Co₂Ni (I4₁/amd), (001) surface, 10.3 Å thick / r²SCAN / work function: 4.5 eV
La2BiTe (R-3m), (11-20) surface, 4.6 Å film / r²SCAN / work function: 2.9 eV
VPd (P4/mmm), (110) surface, 7.5 Å film / PBEsol / work function: 4.4 eV
EuAuAs (P6₃/mmc), (112̄0) surface, 6.6 Å thick / HISS / work function: 4.3 eV